| Compound | Space group | Method | Result |
|---|---|---|---|
| Cu3 Mn2 Rh1 | P4/mmm | r2SCAN | theoretical density 8.74 g/cm^3; cohesive energy per atom 4.10 eV per atom; D(EF) 0.339 per eV per atom |
| Sc(BH4)3 | Fm-3c | r²SCANh | calculated Eg (direct) 4.76 eV; theoretical density 1.05 g/cm^3; energy relative to competing phases -47 meV per atom |
| Na2HgTe2 | I-42d | r²SCAN+rVV10 | modulus of rigidity 11 GPa; Young's modulus 29 GPa |
| Hf1 Ni2 O5 | P2₁/c | r²SCAN+U | cell volume per atom 10.7 Å3/atom |
| Al2 Cu1 P5 Sn2 | C2 | r²SCAN+rVV10 | E_f -0.36 eV per atom |
| Hf3 Mo1 N6 | R3 | r2SCAN | theoretical density 9.65 g/cm^3; energy relative to competing phases 59 meV per atom; cohesive energy per atom 6.73 eV per atom |
| La2 O6 Rh1 Y1 | P4/mcc | r2SCAN | E_f -2.92 eV per atom |
| Y2ZnSe4 | Pnma | r²SCAN+rVV10 | total magnetic moment per atom 0.00 μ_B/atom |
| O5 Ta2 Zn1 | Pmmm | r2SCAN | calculated bandgap 0.00 eV |
| Nb5Co3 | Im-3m | PBEsol | total magnetic moment per atom 0.49 μ_B/atom |
| MgVO3 | Cmcm | r²SCAN+DMFT on the frontier bands at 600 K, paramagnetic | frontier-band DMFT gap in the paramagnetic phase 4.2 eV; persistent local magnetic moment (frontier-band DMFT) 1 μ_B |
| MgCO₃·5H₂O | P-1 | r²SCAN+rVV10 | theoretical density 1.83 g/cm^3; cohesive energy per atom 4.13 eV per atom |